First-principles data

Compound; Symmetry; Method; Volume [A^3/atom]
HfTe2; C2/m; r2SCAN+D3(BJ); 31.0
BaMgPt2Al; I-4m2; DFT-PBEsol; 21.2